compound, space group, system, theory, remark, result
monoclinic HgTe6, C2, -, r2SCAN+rVV10, -, net magnetic moment 0.0 μB per atom
MnCuAs, Pnma, (210) surface, r2SCAN, -, surface energy 0.7 J/m²
rhombohedral ScZr4C3ON, R3m, -, r2SCAN, -, volume 13 Å³ per atom
HgZn2Sb3, P21/c, "temperature: 600, bands: hse06, carriers: holes, doping: 19", strained cells' stresses (r2SCAN), -, "longitudinal modulus, as AMSET was given it 82 GPa"
RhPtSi, P4/nmm, -, r2SCAN, -, formation energy -0.8 eV per atom
tetragonal LiAgHg2CdTe4, P-42m, (101) surface plane, r2SCAN+rVV10, -, surface energy 0.3 J/m²
orthorhombic vanadium(II) oxide, Pmmn, (010) surface plane, r2SCAN, -, surface energy 1.4 J/m²
CuTcO4, I-4, (101) surface, r2SCAN+U, may be polar, surface energy 0.3 J/m²